Simulation summary

r²SCAN+D3(BJ) gives a two-dimensional crystal of ordered HfS$_{1.5}$Se$_{0.5}$ in No. 6 (thickness 1 layer) a VBM depth below vacuum of 6.35 eV.
r2SCAN meta-GGA gives scandium incorporated on the calcium sublattice ($\mathrm{Sc_{Ca}}$) in Ca$_{2}$NbNi$_{3}$As$_{4}$ in No. 21 (substitution level 1/6) an a of 5.826 angstrom, a b lattice parameter of 5.830 angstrom, a cell length c of 10.04 angstrom, an average distance from the dopant site to its 17 nearest neighbors of 3.183 angstrom and a volumetric strain based on volume per atom of -1.056 %.